DFT results

With r²SCAN+rVV10, we obtain for amorphous 94SiO2·6MgO (remark: a learned potential made the glass; this method failed its lab check; its conductivities tend to be low) a thermal conductivity (Allen-Feldman, 300 K) of 0.912 W/m·K and a thermal diffusivity a (T = 300 K) of 0.561 mm²/s.

Calculations on amorphous Hf0.64Sr0.22Sc0.14O1.286N0.282 with r²SCAN+rVV10 (remark: a learned potential made the glass; this method failed its lab check; its conductivities tend to be low) yield a thermal conductivity (Allen-Feldman, 300 K) of 0.720 W/m·K and a thermal diffusivity a (T = 300 K) of 0.315 mm²/s.

Calculations on amorphous Ge39S61 with r²SCAN+rVV10 (remark: a learned potential made the glass; this method failed its lab check; its conductivities tend to be low) yield a thermal conductivity (Allen-Feldman, 300 K) of 0.240 W/m·K and a thermal diffusivity a (T = 300 K) of 0.168 mm²/s.

Calculations on amorphous 44.2TiO2·39.5ZrO2·16.3Ta2O5 with r²SCAN+rVV10 (remark: a learned potential made the glass; this method failed its lab check; its conductivities tend to be low) yield a thermal conductivity (Allen-Feldman, 300 K) of 0.893 W/m·K and a thermal diffusivity a (T = 300 K) of 0.365 mm²/s.